DFT results

Q: What does r²SCAN give for a (100)-oriented Ru₃Si₂V surface (Cmcm)?
A: The surface energy is 2.02 J/m2.

Task: estimate the r2SCAN+rVV10 result for a (311)-oriented ordered InSb₀.₇₅As₀.₂₅ surface (P-43m).
Answer: surface energy 0.66 J/m2

Task: estimate the r²SCAN result for a (001)-oriented B₂GeMn₅ surface (I4/mcm).
Answer: surface energy 1.59 J/m2

Task: estimate the r²SCAN result for a (10-10)-oriented HfMn₃NbZn surface (P6₃mc).
Answer: surface energy 2.16 J/m2

Q: What does GGA-PBEsol give for a (101)-oriented Ga₂S₄Zn surface (P-42m)?
A: The surface energy is 0.60 J/m2.

Q: What does r²SCAN give for the (112) surface of Li6Nb4Mn5H30 (I4) (remark: perhaps lowered by a distortion)?
A: The surface energy is 0.88 J/m2.

Q: What does r²SCAN give for a (100)-oriented GeLi₃S₂ surface (P2/m)?
A: The surface energy is 0.49 J/m2.

Task: estimate the r²SCAN result for the (100) surface of ZrTi3CrMn3Fe4 (Pm).
Answer: surface energy 2.33 J/m2

Task: estimate the r2SCAN+U result for a (10-2)-oriented Ba₄FeNbO₈ surface (P2₁/c).
Answer: surface energy 0.75 J/m2

Q: What does r2SCAN+rVV10 give for a (100)-oriented HfO₆Rb₂Te surface (Fm-3m)?
A: The surface energy is 1.17 J/m2.

Task: estimate the r²SCAN result for the (211) surface of VMo (Pm-3m).
Answer: surface energy 3.15 J/m2

Q: What does r²SCAN give for a (110)-oriented Cs₄SiTe₄ surface (P-43n) (remark: perhaps lowered by a distortion)?
A: The surface energy is 0.25 J/m2.

Task: estimate the GGA-PBEsol result for a (107)-oriented ThCr2Si2-type As₂BaFe₂ surface.
Answer: surface energy 1.03 J/m2

Q: What does r²SCAN give for a (001)-oriented Fe₄Nb₄Si₄Ta surface (I4/m)?
A: The surface energy is 2.76 J/m2.

Q: What does r²SCAN give for the (102) surface of LiMgCo2Mn4S8 (P-42m)?
A: The surface energy is 0.65 J/m2.

Q: What does r²SCAN give for a (010)-oriented CsGeI₃ surface (P2₁2₁2₁)?
A: The surface energy is 0.09 J/m2.

Task: estimate the r²SCAN result for a (11-24)-oriented Li₂Mo₃N₆V surface (P6₃/mcm).
Answer: surface energy 2.32 J/m2

Task: estimate the r²SCAN result for the (100) surface of LiNd2OsO6 (P21/c).
Answer: surface energy 1.18 J/m2

Task: estimate the r²SCAN result for a (0001)-oriented CoY surface (R-3m).
Answer: surface energy 0.72 J/m2

Task: estimate the r2SCAN+rVV10 result for a (001)-oriented S₆SbScSn₂ surface (P2₁).
Answer: surface energy 0.36 J/m2

Q: What does GGA-PBEsol give for the (201) surface of CsMoO3F (P-421m)?
A: The surface energy is 0.28 J/m2.

Task: estimate the r²SCAN result for a (210)-oriented AgFe₈Rh₇ surface (Pm-3m).
Answer: surface energy 2.14 J/m2

Task: estimate the r²SCAN result for a (001)-oriented SiW surface (P4/nmm).
Answer: surface energy 2.51 J/m2

Task: estimate the r²SCAN result for a (0001)-oriented corundum-type O₃Ti₂ surface (R-3c).
Answer: surface energy 1.84 J/m2

Q: What does r²SCAN give for a (110)-oriented AsCdK₄P surface (I4mm) (remark: perhaps lowered by a distortion)?
A: The surface energy is 0.21 J/m2.

Q: What does r²SCAN give for a (201)-oriented CrGa₃N₃V₅ surface (C2/m)?
A: The surface energy is 1.92 J/m2.

Q: What does r²SCAN give for a (201)-oriented AlLi₂Pt₅ surface (Pbam)?
A: The surface energy is 1.51 J/m2.

Task: estimate the r²SCAN result for a (11-1)-oriented B₁₁PSi₂ surface (Cm) (remark: may be polar).
Answer: surface energy 2.70 J/m2

Task: estimate the r²SCAN result for a (001)-oriented Se₃Th₂ surface (Pnma).
Answer: surface energy 0.60 J/m2

Task: estimate the r2SCAN+rVV10 result for the (011) surface of CsNdHgTe3 (Cmcm).
Answer: surface energy 0.38 J/m2

Task: estimate the r²SCAN result for a (112)-oriented HfSiW surface (Pnma).
Answer: surface energy 2.56 J/m2

Task: estimate the r2SCAN+U result for the (001) surface of MnFe2O4 (P4122) (remark: may be polar).
Answer: surface energy 1.19 J/m2